We ran DFT-HSE06 on a defect pair of an oxygen monovacancy and a substitutional carbon impurity at the oxygen site in ferroelectric orthorhombic HfO$_2$ (charge -1, spin 1/2, on the O site with 3 Hf at a mean 2.10 Å and the O site with 4 Hf at a mean 2.18 Å, about C1 symmetry, nucleus: O with 3 Hf at 2.06 to 2.16 Å, 2.09 Å from the atom with the most spin) (remark: this charge is never the stable one; the electron may be partly the host's own) and found that its principal ¹⁷O hyperfine value (smallest in size) is -7.14 MHz, its principal ¹⁷O hyperfine value (middle in size) is -7.48 MHz, its principal ¹⁷O hyperfine value (largest in size) is -15.6 MHz and its core-polarization part of the isotropic ¹⁷O hyperfine coupling is 1.90 MHz.